ωB97M-V/C-PCM//B3LYP-D4 run on H3PO4-promoted aqueous-phase hydrolysis of the Ge-Si linkage in the Ge(OH)3-SiH3 cluster representing SiGe, explicit solvation by 3 extra waters, 1 molar etchant, direct channel, not via an adduct (remark: this method missed its lab check; ωB97M-V's barriers for Ge and SiGe are far above those from measured etch rates) finished: ΔG‡ at 25 °C (maximum rise in G from the reactants or any prior minimum) = 191.5 kJ mol⁻¹, log10 of the Eyring rate constant per bond (s⁻¹) at 25 °C and 1 M etchant = -20.8
r²SCAN-D4/SMD//B3LYP-D4 run on oxidative attack of H2SO5 on the Si–Si bond of SiF3–SiH3 (a cluster representing silicon) in water, 3 extra explicit H2O, preassociated etchant at 1 mol/L, multistep oxidation (remark: this method missed its lab check) finished: ΔG‡ at 25 °C (maximum rise in G from the reactants or any prior minimum) = 48.1 kJ mol⁻¹, log10(k_Eyring/s⁻¹) per bond at 25 °C with 1 mol/L pre-associated etchant = 4.4
ωB97M-V/SMD//B3LYP-D4 run on scission of the In-O linkage in In(OH)2(H2O)-OGa(OH)2(H2O), a cluster model for an oxide containing In, Ga, Zn or Sn such as IGZO or ITO, by H3PO4 in water, 3 addl. explicit H2O, 1 M etchant, alt. path (not lowest found), ligand association at the metal first (remark: this method missed its lab check; the metal has fewer neighbors than in many solids, so may react far more easily than its film; the metal may hold too few waters; ωB97M-V's barriers on metals are below measured ones; forms with a further bridge, which can be much lower, were left out) finished: ΔG‡ at 25 °C (maximum rise in G from the reactants or any prior minimum) = 43.6 kJ mol⁻¹
ωB97M-V/SMD//B3LYP-D4 run on cleavage of the Si–O bond by aqueous F⁻ in the Si(OSiH3)(OH)2-OSiH3 cluster model of SiO2, no additional explicit H2O molecules, 1 mol/L etchant, associative route (remark: this method missed its lab check; with so few waters the barrier may be far off) finished: ΔG‡ at 25 °C (maximum rise in G from the reactants or any prior minimum) = 43.1 kJ mol⁻¹, log10 of the Eyring rate constant per bond (s⁻¹) at 25 °C and 1 M etchant = 5.2
LC-ωPBE-D3(BJ)/SMD//B3LYP-D4 run on H2PO4⁻-induced splitting of Zr(OH)3-OZr(OH)3 (ZrO2 model cluster) at its Zr–O bond under aqueous conditions, microsolvated by 3 extra waters, 1 mol/L etchant, metal binds the entering ligand first (remark: this method missed its lab check; the metal has fewer neighbors than in many solids, so may react far more easily than its film; the metal may hold too few waters; ωB97M-V's barriers on metals are below measured ones; forms with a further bridge, which can be much lower, were left out) finished: ΔG‡ at 25 °C (maximum rise in G from the reactants or any prior minimum) = 44.3 kJ mol⁻¹, log10 of the Eyring rate constant per bond (s⁻¹) at 25 °C and 1 M etchant = 5.0
PBE0-D3(BJ)/SMD//B3LYP-D4 run on aqueous In(OH)2(H2O)-OIn(OH)2(H2O) + H3PO4 reaction (In–O cleavage, In2O3 cluster model), microsolvated by 3 extra waters, 1 mol/L etchant, metal binds the entering ligand first (remark: this method missed its lab check; the metal has fewer neighbors than in many solids, so may react far more easily than its film; the metal may hold too few waters; ωB97M-V's barriers on metals are below measured ones; forms with a further bridge, which can be much lower, were left out) finished: ΔG‡ at 25 °C (maximum rise in G from the reactants or any prior minimum) = 46.3 kJ mol⁻¹, log10 of the Eyring rate constant per bond (s⁻¹) at 25 °C and 1 M etchant = 4.7
PBE0-D3(BJ)/SMD//B3LYP-D4 run on the aqueous oxidation of the Si-H bond of SiF3-H by H2O2 with NH3, 3 further explicit waters, etchant at 1 mol/L, its parts already together, an alternative to the lowest path found, multistep oxidation (remark: this method missed its lab check; rough, as a constrained structure stands in for a saddle) finished: ΔG‡ at 25 °C (maximum rise in G from the reactants or any prior minimum) = 63.5 kJ mol⁻¹
r²SCAN-D4/SMD//B3LYP-D4 run on the aqueous oxidation of the Si-H bond of Si(GeH3)(SiH3)2-H (a cluster model of SiGe) by H2O2, 3 further explicit waters, etchant at 1 mol/L, an alternative to the lowest path found, one-step oxidation (remark: this method missed its lab check) finished: ΔG‡ at 25 °C (maximum rise in G from the reactants or any prior minimum) = 100.0 kJ mol⁻¹
PBE0-D3(BJ)/SMD//B3LYP-D4 run on the aqueous cleavage of the Si-O bond of Si(OH)3-OSO2OH (a cluster model of SiO2 in sulfuric acid) by H3PO4 with H3O⁺, 3 further explicit waters, etchant at 1 mol/L, its parts already together, an alternative to the lowest path found, associative path (remark: this method missed its lab check) finished: ΔG‡ at 25 °C (maximum rise in G from the reactants or any prior minimum) = 48.4 kJ mol⁻¹
PBE0-D3(BJ)/SMD//B3LYP-D4 run on aqueous AlCl2(H2O)-AsH2 + HBr reaction (Al–As cleavage, AlAs cluster model), 3 extra explicit H2O, [etchant] = 1 M (pre-associated), not the lowest path found, metal first coordinates the incoming group (remark: this method missed its lab check; the metal has fewer neighbors than in many solids, so may react far more easily than its film; the metal may hold too few waters; ωB97M-V's barriers on metals are below measured ones) finished: ΔG‡ at 25 °C (maximum rise in G from the reactants or any prior minimum) = 46.2 kJ mol⁻¹
ωB97M-V/SMD//B3LYP-D4 run on the aqueous oxidation of the Si-Si bond of SiH2F-SiH3 (a cluster model of silicon) by ClO⁻, 3 further explicit waters, etchant at 1 mol/L, multistep oxidation (remark: this method missed its lab check; rough, as its top isn't a saddle; only the oxidant's O transfer was searched, and its Cl transfer may be much faster) finished: ΔG‡ at 25 °C (maximum rise in G from the reactants or any prior minimum) = 40.7 kJ mol⁻¹, log10 of the Eyring rate constant per bond (s⁻¹) at 25 °C and 1 M etchant = 5.7, log_10 of the per-bond second-order Eyring rate constant (M⁻¹ s⁻¹) at 25 °C in the dilute limit = 5.7
r²SCAN-D4/SMD//B3LYP-D4 run on Al–N bond cleavage in AlCl2(H2O)-NHAl(OH)2(H2O) (a cluster model of AlN) by HF together with H3O⁺ in aqueous solution, with 3 extra waters treated explicitly, 1 mol L⁻¹ preassembled etchant, metal first coordinates the incoming group (remark: this method missed its lab check; the metal has fewer neighbors than in many solids, so may react far more easily than its film; the metal may hold too few waters; ωB97M-V's barriers on metals are below measured ones; forms with a further bridge, which can be much lower, were left out) finished: ΔG‡ at 25 °C (maximum rise in G from the reactants or any prior minimum) = 56.5 kJ mol⁻¹, log10(k_Eyring/s⁻¹) per bond at 25 °C with 1 mol/L pre-associated etchant = 2.9
LC-ωPBE-D3(BJ)/SMD//B3LYP-D4 run on aqueous cleavage of the Si-O bond of Si-OH at a corner of the cage Si4O6, whose other corners bear H (a cluster model of SiO2) by HF, associative pathway, 3 additional explicit waters, etchant concentration 1 mol/L (remark: this method missed its lab check) finished: ΔG‡ at 25 °C (maximum rise in G from the reactants or any prior minimum) = 46.4 kJ mol⁻¹, log10 of the Eyring rate constant per bond (s⁻¹) at 25 °C and 1 M etchant = 4.7
PBE0-D3(BJ)/SMD//B3LYP-D4 run on Ge–Ge scission by HF in aqueous media (germanium modeled as the GeH2(GeH3)–GeH3 cluster), explicit solvation by 6 extra waters, 1 molar etchant, direct channel, not via an adduct (remark: this method missed its lab check; ωB97M-V's barriers for Ge and SiGe are far above those from measured etch rates) finished: ΔG‡ at 25 °C (maximum rise in G from the reactants or any prior minimum) = 163.4 kJ mol⁻¹, log10 of the Eyring rate constant per bond (s⁻¹) at 25 °C and 1 M etchant = -15.8
ωB97M-V/C-PCM//B3LYP-D4 run on Si–Si bond scission in SiH3-SiH3 (Si cluster model) by aqueous OH⁻, associative pathway, 6 additional explicit waters, etchant concentration 1 mol/L (remark: this method missed its lab check) finished: ΔG‡ at 25 °C (maximum rise in G from the reactants or any prior minimum) = 46.8 kJ mol⁻¹, log10 of the Eyring rate constant per bond (s⁻¹) at 25 °C and 1 M etchant = 4.6
r²SCAN-D4/SMD//B3LYP-D4 run on cleavage of the W–O bond by aqueous F⁻ in the WO2(OH)-OWO2OH cluster model of WO3, 3 addl. explicit H2O, 1 M etchant, alt. path (not lowest found), ligand association at the metal first (remark: this method missed its lab check; the metal has fewer neighbors than in many solids, so may react far more easily than its film; the metal may hold too few waters; ωB97M-V's barriers on metals are below measured ones; forms with a further bridge, which can be much lower, were left out) finished: ΔG‡ at 25 °C (maximum rise in G from the reactants or any prior minimum) = 42.2 kJ mol⁻¹